Simulation summary

T-phase (P42/nmc) HfO<sub>2</sub> (100) film with 8 layers of metal ions and vacuum on both sides, indexed on a 3.6 × 3.6 × 5.2 Å cell, with 1 × (O replaced by NH) on each face per 37 Å² cell; one-shot HSE06 on r2SCAN+rVV10 orbitals and geometries (remark: not checked against measurements; it may have no barrier to the lower form; rough, as the bare film leaves this phase; only metastable); reaction energy ΔE per replacement of O with NH on the pristine film, consuming NH<sub>3</sub> and releasing H<sub>2</sub>O (negative if favourable): 1.721 eV
clean Ir(111), band of the bend of CH bonded to two C and Ir (mixed with the C-C stretch of CH bonded to two C and Ir; bend of CH bonded to two C and Ru; the 3rd highest in wavenumber of 5 such; 2 modes per cell) at the reacting site after the step RuCp2 → Ru(C5H5)* + C5H5*, 1.0 nm² cell; DFT-PBEsol (remark: such values missed their lab check in r2SCAN+rVV10; the product may have lower forms); harmonic band position averaged over modes with intensities as weights: 1025 cm-1